Calculated properties

rhombohedral Nb₂V₂W (R3̄m, No. 166) by MACE-MPA-0 (machine-learned potential) → bulk modulus B 197 GPa
monoclinic Cl₆InLa (C2/c, No. 15) by rev-vdW-DF2 → computed bandgap energy 3.38 eV
monoclinic N₂STe₂Y₄ (C2/m, No. 12), +1.6% uniaxial strain along [001] by DFT-PBEsol → volume per atom 23.5 A^3/atom
monoclinic C₆H₁₈Si₂Te (C2/c, No. 15) by HSE06+BSE → EB of the lowest-lying direct exciton 1.899 eV, photon energy of the first optically allowed exciton resonance 4.111 eV, real part of the complex refractive index at 589 nm with excitonic effects 1.832
monoclinic Ag₂NaRbSe₂ (C2/m, No. 12) by PET-OMat-S (machine-learned potential) → formation energy per atom -0.60 eV/atom
tetragonal Ir₂P₂Sr (I4/mmm, No. 139) by DFT-r2SCAN → volume per atom 18.7 A^3/atom
Mg2AuInS4 (I-42m) by DFT (LDA) → effective mass of electrons 0.16 m_0
trigonal Sb₂Sc₃Te (P3̄m1, No. 164) by MACE-MPA-0 (machine-learned potential) → formation energy per atom -1.03 eV/atom
scheelite-type BaWO4 (I41/a), -3.6% uniaxial strain along [001] by DFT-HSE06 → average Poisson strain 1.066 %
rhombohedral ClF₆Li (R3̄, No. 148) by PET-MAD-S 1.6+D3(BJ) (machine-learned potential) → c44 9.87 GPa, Poisson's ratio (Voigt–Reuss–Hill average) 0.285, aggregate compressional wave velocity VP 3.357 km/s, S-wave velocity of the polycrystalline material 1.841 km/s, Debye temperature from elastic wave velocities 261.4 K
trigonal Be₄Cd₂Se₃Te₃ (P3m1, No. 156) by DFT-HSE06 → formation energy per atom -0.57 eV/atom
monoclinic BiMn₂Na₃O₆ (C2, No. 5) by DFT-HSE06 → average of the 6 shortest interatomic distances from the Bi site 2.346 angstrom
MnCoGa (I4mm) by PBEsol+DMFT → maximum PM-phase persistent d-shell moment 3.014 Bohr magnetons, maximum equal-time d-shell moment 3.293 Bohr magnetons
rhombohedral AlB₂Ga₂P₅ (R3m, No. 160), on the lattice of Ga2AlB2As5 by DFT-HSE06 → computed minimum direct band gap 1.426 eV
SnGeTe2 (P4/mmm) by rVV10 → GH 30.65 GPa, VRH-averaged elastic modulus E 74.37 GPa, c11 82.46 GPa, c12 44.19 GPa, c13 3.55 GPa, c33 121.5 GPa
tetragonal carbon diselenide (P4₂/mnm, No. 136), at 6 GPa by rev-vdW-DF2 → volume per atom 21.2 A^3/atom
trigonal Al₂Ga₄PSb₅ (P3m1, No. 156), +2.25% uniaxial strain along [1-100] by DFT-PBEsol → energy difference ΔE with respect to the unstrained lattice 3.242 meV/atom, stress along the uniaxial loading direction (positive for tension) 1.851 GPa
orthorhombic Mn₃RuTi₄ (Pmmm, No. 47), -1.6% biaxial strain in the (001) plane by DFT-PBEsol → longest Ru–neighbour distance in the first coordination sphere 2.628 angstrom, εzz (z normal to the (001) plane) 1.623 %
orthorhombic HfPt₆Y (Cmmm, No. 65), Cmmm order by DFT-r2SCAN → volume per atom 16.6 A^3/atom
tetragonal As₂CaCu₆ (P4/mmm, No. 123) by LDA (VWN) → D(E) averaged from about 0.2 eV below to about 0.2 eV above EF 0.333 states/eV per atom
monoclinic N₃NbSr₂ (C2/c, No. 15) by PET-MAD-S 1.6 (machine-learned potential) → formation energy per atom -1.33 eV/atom
cubic Ga₁₂W (Im3̄, No. 204) by SevenNet-l3i5 (machine-learned potential) → frequency of the lowest Γ-point optical mode (negative values denote imaginary frequencies) 44.18 cm-1
tetragonal MoNb₇ (I4/mmm, No. 139) by DFT-r2SCAN → c33 266.5 GPa, c44 6.59 GPa, Poisson's ratio (Voigt–Reuss–Hill average) 0.460
tetragonal Au₈Mo (I4/mmm, No. 139) by DFT-r2SCAN (remark: doubtful: it includes the strain energy of another functional's geometry) → formation energy per atom 0.17 eV/atom
In6AsN5 (P31m) by TASK → computed bandgap energy 0.34 eV
rhombohedral Cr₂O₈Sr₃ (R3̄m, No. 166), +0.75% uniaxial strain along [0001] by DFT-r2SCAN → D(E) averaged from about 0.4 eV below to about 0.4 eV above EF 0.380 states/eV per atom, spin polarization near EF 100 %, largest local magnetic moment (spin contribution) 1.002 Bohr magnetons, energy difference ΔE with respect to the unstrained lattice 0.349 meV/atom, stress along the uniaxial loading direction (positive for tension) 1.184 GPa
tetragonal BiCsNa₂Se₄ (I4̄2m, No. 121) by DFT-PBEsol (remark: doubtful) → εs 10.0
rhombohedral S₃Se₂TeZn₆ (R3m, No. 160), +3% shear strain between [0001] and [1-100] by DFT-r2SCAN → computed minimum direct band gap 0.761 eV
triclinic Co₄Ni₂Pd₅Pt (P1, No. 1), P1 order with 35% unlike pairs by HISS (remark: doubtful: the cells may be in different spin or electronic states, so their differences needn't come from the stated change) → D(E) averaged from about 0.4 eV below to about 0.4 eV above EF 0.266 states/eV per atom, spin polarization near EF -17.42 %, largest local magnetic moment (spin contribution) 2.464 Bohr magnetons
orthorhombic carbon dioxide (Cmce, No. 64), at 2 GPa by SOGGA11 → harmonic mean of the directional hole effective masses 2.822 m_0
tetragonal AlMg₆Sn (P4/mmm, No. 123) by SevenNet-l3i5 (machine-learned potential) → formation energy per atom -0.05 eV/atom
monoclinic MgO₈Te₂Zn (P2, No. 3) by rSCAN → volume per atom 11.0 A^3/atom